Calculations on one impact of a neutral 15 eV Ar atom on bare (100) face of Si0.5Ge0.5 reconstructed into a p(2×2) pattern of tilted dimers (incident along the normal, aimed at a point 0.1 Å from the middle of the widest gap between the top atoms, on a line that passes 0.51 Å from Ge 2.9 Å below the top and 1.52 Å from Ge 4.3 Å below the top, slab at 0 K, at the moment of the greatest force on the projectile) with r²SCAN+rVV10 on r²SCAN geometries (remark: not checked against measurements; one trajectory, not a mean) yield a potential energy with respect to the substrate at rest and the projectile at infinite separation of 9.83 eV. Calculations on an O atom (in C5HF6O2, which has no bond to the surface; bonded to C; accepting an H bond from N; one of 2 alike) of reacted hexafluoroacetylacetone (enol) (split into C5HF6O2 (with no bond to the surface) and H (on N)) on GaN(0001) with its top Ga layer fully capped by NH2 and NH3 in a 3:1 ratio (coverage 0.95 per nm²) with r²SCAN+rVV10 (remark: the slab has an unscreened polarization field; other products may be lower) yield an O–C bond length of 1.23 Å, a H···A distance as acceptor A in N–H···A of 2.09 Å and a Δz above the uppermost heavy atom of the adsorbate-free surface of 2.3 Å.